DFT results

formula & space group & system & theory & surface energy [J/m²] \\
\hline
(001) iron monoboride surface & I4₁/amd, #141 & Fe-terminated, with B beneath & r²SCAN & 2.4 \\
(110) PtHg₂ surface & P4/mmm, #123 & terminated by a half-occupied layer of Hg, with Pt beneath & r²SCAN & 0.8 \\
V2Ru3Zn & P4/mmm & (100) surface, ending in half a plane of Ru over V2Zn & r²SCAN & 2.9 \\
cubic BAs & F-43m & (100) surface, ending in half a plane of As over B & r²SCAN & 2.6 \\
(100) Ni₃Sb surface & Pmmn, #59 & Ni₃Sb-terminated, with Ni₃Sb beneath & r²SCAN & 1.3 \\
(100) CuAu-type NiPt surface & - & terminated by a half-occupied layer of Ni, with Pt beneath & r²SCAN & 2.2 \\
(112) Sc₂Mg₂PtAuZn₂ surface & P-4m2, #115 & Sc₂Mg₂PtAuZn₂-terminated, with Sc₂Mg₂PtAuZn₂ beneath & r²SCAN & 1.2 \\
(11-1) C₆H₈CdN₁₀O₄ surface & C2/c, #15 & terminated by H (out of NH), with H (out of CH), N (out of ON), Cd, O (out of ON), C (out of CH), CO, N (out of NH) and NH₂ beneath & r²SCAN+rVV10 & 0.3 \\
Sr3LaP3 & P213 & (110) surface, ending in P over SrLaP2 & r²SCAN+rVV10 & 1.1 \\
(001) KSb₂Se₄ surface & P-1, #2 & Sb-terminated, with Se beneath & r²SCAN+rVV10 & 0.3 \\
(0001) Ba₉Sn₃N₂ surface & P-3m1, #164 & Sn-terminated, with 3 Ba beneath & r²SCAN & 0.4 \\
(001) BiSnBS₄ surface & P2₁, #4 & Bi-terminated, with S beneath & r²SCAN+rVV10 & 0.2 \\